First-principles data

- CoNiSn4 (R-3m): LDA volume 18.9 Å³/atom
- W2MoO9 (Cmmm), +4.5% biaxial strain in the (001) plane: PBEsol volume 16.3 Å³/atom
- MnZnTiO4 (Imma): SevenNet-0 (machine-learned potential) volume 11.6 Å³/atom
- MgScAlO4 (R3m), +1.6% uniaxial strain along [11-20]: SevenNet-l3i5 (machine-learned potential) volume 11.1 Å³/atom
- ordered Sn0.125Ge0.875 (P3m1, trigonal): PBE volume 25.4 Å³/atom
- Pb3Hf2O7 (I4/mmm): r2SCAN volume 14.9 Å³/atom
- AuCu2I3 (P3m1), -2.4% uniaxial strain along [11-20]: PBEsol volume 28.4 Å³/atom
- Nb2WMoO8 (niobium tungsten molybdenum oxide) (C2/m, monoclinic): PET-OMat-S (machine-learned potential) (remark: doubtful: it relaxed to a cell whose proportions differ from the given one's by over 8%) volume 12.4 Å³/atom
- ZnSiN2 (P-6m2): LDA volume 11.4 Å³/atom
- GaB2As3 (P3m1, trigonal): r2SCAN volume 16.6 Å³/atom
- YAgOS (I-4m2, tetragonal), under 6 GPa pressure: LAK volume 17.7 Å³/atom
- Zr5AlSiC3 (R3m): PBEsol volume 15.7 Å³/atom